- AgW23N48 [C2]: r²SCAN (remark: the magnetic order is undecided) maximum local moment m_max 0.33 Bohr magnetons, spontaneous magnetization 0.02 T, absolute DOS spin polarization at EF 90 %, ferromagnetic stabilization energy relative to the lowest competing magnetic order 0.0 meV per magnetic atom
- Cu3BeS4 [I-42m]: r²SCAN compression modulus 92 GPa